Computed values

Formula & Symmetry & Case & experimental value & Functional & Result \\
\hline
zirconium(IV) carbide & No. 194 & - & ZrC (Fm-3m): shear modulus 166 GPa (polycrystal, 298 K), Young's modulus 400 GPa (298 K) & PET-MAD-S 1.6 (machine-learned potential) & shear modulus (Hill average) 107.2 GPa; Young's modulus (Hill average) 271.8 GPa; energy relative to the rocksalt structure 201.6 meV/atom \\
Al$_6$PAs$_3$Sb$_2$ & No. 156 & - & - & MACE-MPA-0 (machine-learned potential) & shear modulus (Hill average) 32.60 GPa; Young's modulus (Hill average) 84.47 GPa; elastic constant C11 110.3 GPa; elastic constant C12 49.43 GPa; elastic constant C13 50.33 GPa; elastic constant C33 99.03 GPa \\
ScNiBi & No. 216 & fixed ScNiSb cell & - & r2SCAN & shear modulus (Hill average) 72.82 GPa; Young's modulus (Hill average) 184.6 GPa; elastic constant C11 241.7 GPa; elastic constant C12 77.82 GPa; elastic constant C44 67.32 GPa \\
InGa$_3$S$_4$ & No. 156 & - & - & SevenNet-l3i5+D3(BJ) (machine-learned potential) & shear modulus (Hill average) 12.84 GPa; Young's modulus (Hill average) 34.07 GPa; elastic constant C11 89.13 GPa; elastic constant C12 39.71 GPa; elastic constant C13 8.51 GPa; elastic constant C33 40.41 GPa \\